compound & space group & system & functional & distance of its best site from the core's centre (charge 0) [Å] & excess Voronoi volume of its best site in the clean core (charge 0) [%] \\
\hline
SiC & F4̄3m & interstitial C at the C core of the 90° Shockley partial, Burgers vector 1/6⟨112⟩, line along ⟨110⟩, glide plane (111), core structure: glide set, with the double-period reconstruction, one defect per 12.3 Å of line & DFT-r2SCAN & 0.3 & -0.5 \\